PBEsol+DMFT gives CrPd3 in I4/mmm (biaxially strained by -0.8% in the (001) plane) a largest lasting moment of a d shell in the paramagnet of 4.055 μB and a largest instantaneous moment of a d shell of 4.190 μB.
PBEsol+DMFT predicts that CoCu5Pd3 in Imm2 (5 GPa) has a largest lasting moment of a d shell in the paramagnet of 1.733 μB and a largest instantaneous moment of a d shell of 1.888 μB.
PBEsol+DMFT predicts that Sc3CoRh2Pt6 in C2/m (biaxially strained by -1.2% in the (001) plane) has a largest lasting moment of a d shell in the paramagnet of 1.630 μB, a largest instantaneous moment of a d shell of 1.875 μB and a mass enhancement of the quasiparticles of 2.698.
PBEsol+DMFT gives alpha-Co in P63/mmc (uniaxial strain ∥ [1-100]: -0.8%) a largest lasting moment of a d shell in the paramagnet of 0.614 μB, a largest instantaneous moment of a d shell of 1.575 μB and a mass enhancement of the quasiparticles of 1.964.